DFT results

Sn-substituted Pca2₁ Hf0.5Zr0.5O2, 6.25% of cation sites ((001) film at -2% biaxial strain, one quasi-random Hf15Zr15Sn2O64 cell, uniform polarization reversal with the polar and spacer layers swapping roles) was studied in r²SCAN+rVV10 (remark: this method missed its lab check; real films switch at far lower fields), where its intrinsic coercive field from the maximum slope of the switching path, forward equals 15.8 MV/cm and its intrinsic Ec from the steepest slope of the path (backward) equals 15.7 MV/cm.
Within GGA-PBEsol, Hf0.5Zr0.5O2 in the polar orthorhombic Pca2_1 structure with Mg replacing 3.12% of the cations and O vacancies on 1.56% (compensating) and 1.56% (uncompensated) of the O sites (stress-free, one quasi-random Zr16Hf15MgO62 cell, uniform polarization reversal with oxygen crossing the cation planes, through Pbcm) (remark: the same calculation in r2SCAN+rVV10 missed its lab check; real films switch at far lower fields) is found to have an intrinsic coercive field from the maximum slope of the switching path, forward of 16.1 MV/cm and an intrinsic Ec from the steepest slope of the path (backward) of 15.5 MV/cm.
Within r²SCAN+rVV10, cation–anion codoped Pca2₁ ZrO2 (V on 3.12% of cation sites, N on 1.56% of anion sites) (stress-free, one quasi-random Zr31VO63N cell, uniform polarization reversal with oxygen crossing the cation planes, through Pbcm) (remark: this method missed its lab check; real films switch at far lower fields) is found to have an intrinsic coercive field from the maximum slope of the switching path, forward of 12.7 MV/cm and an intrinsic Ec from the steepest slope of the path (backward) of 12.7 MV/cm.
Within r²SCAN+rVV10, polar orthorhombic (Pca21) HfO2 with Al on 3.12% of the cation sites, Y on 3.12% of the cation sites and compensating vacancies on 1.56% of the O sites (stress-free, one quasi-random Hf30AlYO63 cell, uniform polarization reversal through the tetragonal structure) (remark: this method missed its lab check; the tetragonal structure is distorted; real films switch at far lower fields) is found to have an intrinsic coercive field from the maximum slope of the switching path, forward of 18.8 MV/cm and an intrinsic Ec from the steepest slope of the path (backward) of 14.7 MV/cm.
polar orthorhombic (Pca21) HfO2 with Gd on 6.25% of the cation sites and compensating vacancies on 1.56% of the O sites ((111) film at +3% biaxial strain, one quasi-random Hf30Gd2O63 cell, uniform polarization reversal through the tetragonal structure) was studied in r²SCAN+rVV10 (remark: this method missed its lab check; the tetragonal structure is no minimum here, so the path may pass by others; real films switch at far lower fields), where its intrinsic coercive field from the maximum slope of the switching path, forward equals 15.4 MV/cm and its intrinsic Ec from the steepest slope of the path (backward) equals 4.7 MV/cm.
Within r²SCAN, polar orthorhombic (Pca21) Hf0.5Zr0.5O2 with Sr on 6.25% of the cation sites and W on 6.25% of the cation sites (stress-free, one quasi-random Hf14Zr14Sr2W2O64 cell, uniform polarization reversal through the tetragonal structure) (remark: the same calculation in r2SCAN+rVV10 missed its lab check; real films switch at far lower fields) is found to have an intrinsic coercive field from the maximum slope of the switching path, forward of 4.8 MV/cm and an intrinsic Ec from the steepest slope of the path (backward) of 6.7 MV/cm.
Within r²SCAN, Zn and Hf co-doped wurtzite AlN (16.7% and 16.7% of cation sites, respectively) ((0001) film at -3% biaxial strain, one quasi-random Al32Zn8Hf8N48 cell, uniform polarization reversal through the layered hexagonal structure) (remark: the same calculation in r2SCAN+rVV10 missed its lab check; real films switch at far lower fields) is found to have an intrinsic coercive field from the maximum slope of the switching path, forward of 46.1 MV/cm and an intrinsic Ec from the steepest slope of the path (backward) of 43.6 MV/cm.
Within GGA-PBEsol, polar orthorhombic (Pca21) ZrO2 with Sr on 3.12% of the cation sites and W on 3.12% of the cation sites (stress-free, one quasi-random Zr30SrWO64 cell, uniform polarization reversal through the tetragonal structure) (remark: the same calculation in r2SCAN+rVV10 missed its lab check; real films switch at far lower fields) is found to have an intrinsic coercive field from the maximum slope of the switching path, forward of 9.3 MV/cm and an intrinsic Ec from the steepest slope of the path (backward) of 7.2 MV/cm.
Within LDA, polar orthorhombic (Pca21) Hf0.5Zr0.5O2 with Lu on 6.25% of the cation sites and compensating vacancies on 1.56% of the O sites ((111) film at +2% biaxial strain, one quasi-random Hf15Zr15Lu2O63 cell, uniform polarization reversal through the tetragonal structure) (remark: the same calculation in r2SCAN+rVV10 missed its lab check; real films switch at far lower fields) is found to have an intrinsic coercive field from the maximum slope of the switching path, forward of 7.1 MV/cm and an intrinsic Ec from the steepest slope of the path (backward) of 7.8 MV/cm.
wurtzite GaN with Li on 12.5% of the cation sites and Hf on 25% of the cation sites (stress-free, one quasi-random Ga30Hf12Li6N48 cell, uniform polarization reversal through the layered hexagonal structure) was studied in LDA (remark: the same calculation in r2SCAN+rVV10 missed its lab check; real films switch at far lower fields), where its intrinsic coercive field from the maximum slope of the switching path, forward equals 12.8 MV/cm and its intrinsic Ec from the steepest slope of the path (backward) equals 13.5 MV/cm.
Within r²SCAN+rVV10, w-AlN with 6.25% Zr and 2.08% compensating vacancies on the cation sublattice ((0001) film at -1% biaxial strain, one quasi-random Al44Zr3N48 cell, uniform polarization reversal through the layered hexagonal structure) (remark: this method missed its lab check; real films switch at far lower fields) is found to have an intrinsic coercive field from the maximum slope of the switching path, forward of 34.5 MV/cm and an intrinsic Ec from the steepest slope of the path (backward) of 34.7 MV/cm.
Within r²SCAN+rVV10, w-ZnO with 4.17% Sn and 4.17% compensating vacancies on the cation sublattice (stress-free, one quasi-random Zn44Sn2O48 cell, uniform polarization reversal through the layered hexagonal structure) (remark: this method missed its lab check; real films switch at far lower fields) is found to have an intrinsic coercive field from the maximum slope of the switching path, forward of 9.3 MV/cm and an intrinsic Ec from the steepest slope of the path (backward) of 9.8 MV/cm.